When an iron-on-aluminum substitution (FeAl) in alpha-Al2O3 (charge +1, 2 unpaired electrons, no free-carrier scattering, 1e20 defects/cm³) is calculated with r2SCAN + T-matrix and Boltzmann transport (remark: this method missed its lab check on dopants that give free carriers; the defect's scattering is probably a little low; leaves out scattering by the defect's spin or reorientation; the change in the bonds probably reaches beyond the atoms calculated), the ⟨τ_ph-def⁻¹⟩ at 2 THz is 0.22 ns⁻¹, the ⟨τ_ph-def⁻¹⟩ at 3 THz is 1.3 ns⁻¹, the ⟨τ_ph-def⁻¹⟩ at 4 THz is 4.9 ns⁻¹, the ⟨τ_ph-def⁻¹⟩ at 6 THz is 47 ns⁻¹, the ⟨τ_ph-def⁻¹⟩ at 8 THz is 76 ns⁻¹ and the ⟨τ_ph-def⁻¹⟩ at 12 THz is 81 ns⁻¹.
When an interstitial chromium atom (Cr_i) in GaAs (gallium arsenide) (charge +1, 5 unpaired electrons, no free-carrier scattering, 1e20 defects/cm³) is calculated with PBEsol (partly with r2SCAN force constants) + T-matrix and Boltzmann transport (remark: the same calculation in r2SCAN missed its lab check on dopants that give free carriers; the defect's scattering is probably a little low; leaves out scattering by the defect's spin or reorientation), the ⟨τ_ph-def⁻¹⟩ at 0.5 THz is 0.039 ns⁻¹, the ⟨τ_ph-def⁻¹⟩ at 1 THz is 1.3 ns⁻¹, the ⟨τ_ph-def⁻¹⟩ at 1.5 THz is 47 ns⁻¹, the ⟨τ_ph-def⁻¹⟩ at 2 THz is 71 ns⁻¹, the ⟨τ_ph-def⁻¹⟩ at 3 THz is 50 ns⁻¹ and the ⟨τ_ph-def⁻¹⟩ at 4 THz is 74 ns⁻¹.
We ran PBEsol (partly with r2SCAN force constants) + T-matrix and Boltzmann transport on niobium on a lattice site (NbGe) in Ge (charge +1, Nb relaxed off the site, like an interstitial beside a vacancy, no free-carrier scattering, 1e20 defects/cm³) (remark: the same calculation in r2SCAN missed its lab check on dopants that give free carriers; rough, as its electronic state depends on the k-points; the host's gap nearly or wholly closes in this functional; rough, as an atom is too loosely held to be harmonic; the force constants are rough; sensitive to a small gap between the defect's levels) and found that its ⟨τ_ph-def⁻¹⟩ at 0.5 THz is 0.31 ns⁻¹, its ⟨τ_ph-def⁻¹⟩ at 1 THz is 150 ns⁻¹, its ⟨τ_ph-def⁻¹⟩ at 1.5 THz is 56 ns⁻¹, its ⟨τ_ph-def⁻¹⟩ at 2 THz is 110 ns⁻¹, its ⟨τ_ph-def⁻¹⟩ at 3 THz is 150 ns⁻¹ and its ⟨τ_ph-def⁻¹⟩ at 4 THz is 220 ns⁻¹.
When Bi on In's site in bixbyite In2O3 (Ia-3) (C2-symmetric In site, charge +2, no free-carrier scattering, 1e20 defects/cm³) is calculated with PBEsol (partly with r2SCAN force constants) + T-matrix and Boltzmann transport (remark: the same calculation in r2SCAN missed its lab check on dopants that give free carriers; the defect's scattering is probably a little low), the ⟨τ_ph-def⁻¹⟩ at 0.5 THz is 0.021 ns⁻¹, the ⟨τ_ph-def⁻¹⟩ at 1 THz is 0.35 ns⁻¹, the ⟨τ_ph-def⁻¹⟩ at 1.5 THz is 1.9 ns⁻¹, the ⟨τ_ph-def⁻¹⟩ at 2 THz is 8.0 ns⁻¹, the ⟨τ_ph-def⁻¹⟩ at 3 THz is 46 ns⁻¹ and the ⟨τ_ph-def⁻¹⟩ at 4 THz is 47 ns⁻¹.